Simulation summary

- an isolated pair of neutral F and La atoms, lowest electronic state found: scalar-relativistic r2SCAN relative energy E_rel of the second-lowest vs. the lowest electronic configuration found at 0.4 Å 0.06 eV, relative energy E_rel of the second-lowest vs. the lowest electronic configuration found at 0.45 Å 0.04 eV, relative energy E_rel of the second-lowest vs. the lowest electronic configuration found at 0.5 Å 0.71 eV, relative energy E_rel of the second-lowest vs. the lowest electronic configuration found at 0.6 Å 0.16 eV, relative energy E_rel of the second-lowest vs. the lowest electronic configuration found at 0.7 Å 0.02 eV, relative energy E_rel of the second-lowest vs. the lowest electronic configuration found at 0.8 Å 0.17 eV